Calculated properties

rhombohedral LiAlS$_2$ (lithium aluminum disulfide) (space group No. 160) was studied in r2SCAN0, where its computed band gap equals 4.30 eV.
Within hybrid DFT (HSE06), monoclinic Pt$_5$PdCu$_6$(001) surface (space group No. 10) (6.5 Å film) is found to have a computed band gap of 0.00 eV.
Within BEEF-vdW, the (100) surface of IrBiSe (space group P21/c) (12.7 Å film) (remark: doubtful: the gap is so narrow that the bands may be crossed or inverted) is found to have a computed band gap of 0.05 eV.
orthorhombic Pd$_2$Ni$_3$GeSi$_3$ (space group No. 38) was studied in PBEsol+DMFT, where its computed band gap equals 0.00 eV.
trigonal GaB$_3$N$_3$P(11$\bar{2}$0) surface (space group No. 156) (4.3 Å film) was studied in HSE12s, where its computed band gap equals 1.34 eV.
orthorhombic VWMo$_2$Si$_8$(010) surface (space group No. 35) (7.8 Å film) was studied in MGGAC, where its computed band gap equals 0.00 eV.
Within hybrid DFT (HSE06), the (11-20) surface of Fe2Co (space group P-6m2) (6.1 Å film) is found to have a computed band gap of 0.00 eV.
Within hybrid DFT (HSE06), tetragonal Rb$_2$SrSnTe$_4$(001) surface (space group No. 121) (19.9 Å film) is found to have a computed band gap of 1.76 eV.
orthorhombic MoCoGe$_4$(110) surface (space group No. 26) (9.5 Å film) was studied in hybrid DFT (HSE06), where its computed band gap equals 0.00 eV.
Within hybrid DFT (HSE06), tetragonal CaIr$_2$Zn$_4$ (space group No. 139) is found to have a computed band gap of 0.00 eV.
cubic TiW$_2$Mn(110) surface (space group No. 216) (4.3 Å film) was studied in PBEsol+DMFT, where its computed band gap equals 0.00 eV.
Within DFT (r2SCAN), the DyAu2In(110) surface (space group Fm-3m, No. 225) (4.9-Å-thick slab) is found to have a computed band gap of 0.00 eV.